Calculated properties

1. adsorbate-free W (110) facet, surface W atom (bonded to 10 W, and to O of the adsorbate; 0.1 Å above the adsorbate-free surface's top heavy atom) beside reacted W(CO)6 (split into C5O5W (on W) and CO (on W)), coverage 0.88 per nm²: r2SCAN ΔSCF on r2SCAN+rVV10 geometries (remark: its lab check passed, but had no case like this; other products may be lower) W 4f7/2 XPS peak position on a Fermi-referenced binding-energy scale calibrated with one measured line 31.39 eV, ΔBE(W 4f7/2) vs. the substrate peak 0.00 eV, W 4f7/2 XPS shift due to initial-state effects, measured from the substrate's own peak 0.21 eV, W 4f7/2 XPS shift due to final-state effects, measured from the substrate's own peak -0.21 eV